DFT results

Q: What does HSE06 on r2SCAN geometries give for an O atom (bonded to 1 In, 2 Ga and 1 Zn; 3.44 Å from the defect) at an O vacancy holding one H (charge +1; as H on metal; the missing O was bonded to 3 In and 1 Ga; nearest metals In at 1.9 Å, In at 2.1 Å, Ga at 2.4 Å, In at 2.4 Å and Ga at 3.3 Å) in InGaZnO4 in the amorphous state (remark: such values missed their lab check; a learned potential made the glass; includes a lasting rearrangement of the glass)?
A: The C_Q(¹⁷O) is 2.89 MHz.